r²SCAN+rVV10 predicts that Cd4Te3S (Pmm2) has an electron mass (along a) of 0.11 m_e, an electron mass (along c) of 0.11 m_e and an electron mass (along b) of 0.11 m_e.